DFT results

We ran r2SCAN meta-GGA on monoclinic Al2Au2SrZn [C2/m] and found that its volume is 20.8 Å³/atom. We ran r2SCAN meta-GGA on cubic F2Sr and found that its lattice constant a is 5.791 Å, its density is 4.297 g/cm³, its mean distance to the nearest neighbour is 2.507 Å and its mean distance from Sr to its 8 nearest neighbours is 2.507 Å. In experiments on it, a = 5.794 Å (fluorite type (C1)) and the density is 4.277 g/cm³ (fluorite, 298 K, X-ray). We ran r2SCAN meta-GGA on tetragonal Se2Si [I-42d] and found that its mean lattice thermal conductivity at 300 K is 6.710 W/(m K), its lattice thermal conductivity across the c axis at 300 K is 6.115 W/(m K), its lattice thermal conductivity along the c axis at 300 K is 7.901 W/(m K) and its mean lattice thermal conductivity at 300 K with a single isotope of each element is 7.033 W/(m K). We ran DFT-LDA on orthorhombic FePb2 [Fmmm] and found that its formation energy is 0.28 eV/atom.